{"compound": "BaSrSbVO6", "space_group": "Pm", "method": "r²SCAN", "net magnetic moment [μB per atom]": 0.1}
{"compound": "zinc-blende cadmium(II) telluride", "measured": "formation enthalpy = -22.1 kcal/mol (zincblende)", "method": "PET-OMat-S (machine-learned potential)", "formation energy [eV per atom]": -0.5}
{"compound": "WMo3S5Se3", "space_group": "Pm", "system": "Fe atom occupying a Mo lattice site (next to 5 S and 1 Se), substitution level 1/6", "method": "PBE+D3(BJ)", "net spin moment of the cell [μB]": 2, "largest spin moment on one atom [μB]": 1.751}
{"compound": "NaInF4", "space_group": "R-3m", "method": "PBE", "remark": "doubtful", "hole mass (harmonic mean over directions) [m_e]": 4.978}
{"compound": "CoNiCuAl3", "space_group": "C2", "system": "Fe atom occupying a Ni lattice site, substitution level 1/4", "method": "PBEsol", "density of states within about 0.4 eV of the Fermi level [states/eV per atom]": 0.467, "spin polarisation near the Fermi level [%]": -0.90, "net spin moment of the cell [μB]": 0.491, "largest spin moment on one atom [μB]": 0.285}
{"compound": "BiSb3Te6", "space_group": "Cm", "system": "sheet, 3 layers", "method": "PBE+D3", "hole mass (harmonic mean over directions) [m_e]": 0.307}
{"compound": "lutetium sesquiselenide(010) surface", "space_group": "Immm", "system": "slab thickness = 11.0 Å", "method": "PBE0@PBE", "calculated band gap [eV]": 3.2}
{"compound": "In2GaAs3", "space_group": "Imm2", "method": "LDA", "volume [Å³ per atom]": 26}
{"compound": "Sc4AlInN6", "space_group": "Cmmm", "method": "PBE", "shear modulus (Hill average) [GPa]": 137.0, "Young's modulus (Hill average) [GPa]": 332.5, "highest zone-centre vibration of the computed cell [cm⁻¹]": 602.6}
{"compound": "Ti2NbVN4", "space_group": "Pmmm", "system": "H atom occupying a N lattice site (next to 2 Nb and 4 Ti), 6.25% H-doped", "method": "r²SCAN", "density of states within about 0.4 eV of the Fermi level [states/eV per atom]": 0.548}
{"compound": "MoVS4", "space_group": "P-6m2", "system": "neutral V vacancy, 24-atom cell", "method": "SCAN", "density of states within about 0.4 eV of the Fermi level [states/eV per atom]": 0.261, "spin polarisation near the Fermi level [%]": -4.76, "net spin moment of the cell [μB]": 0.209, "largest spin moment on one atom [μB]": 0.082}
{"compound": "BiSbTe3", "space_group": "R3m", "system": "2D sheet, 1 ML", "method": "r²SCAN+rVV10", "calculated band gap [eV]": 1.1}
{"compound": "TaZrS4", "space_group": "P2/m", "system": "2D sheet, 4-layer", "method": "PBE+D3(BJ)", "cleavage energy [J/m²]": 0.6}
{"compound": "Ge2Sn3", "space_group": "C2/m", "system": "Bi substituting for Ge (site 1 of 2), 1 in 12", "method": "LDA", "substitution energy [eV]": 0.2}
{"compound": "divanadium nitride", "space_group": "I4_1/amd", "measured": "V2N (P-31m): density = 5.99 g/cm³", "method": "PBEsol", "lattice constant a [Å]": 3.969, "lattice constant c [Å]": 7.954, "density [g/cm³]": 6.142, "mean distance to the nearest neighbour [Å]": 1.930, "shortest distance between two atoms [Å]": 1.930}
{"compound": "Al3PAs2", "space_group": "I-4m2", "system": "(100) surface, 5.9 Å film", "method": "PBEsol", "ionization potential [eV]": 5.5}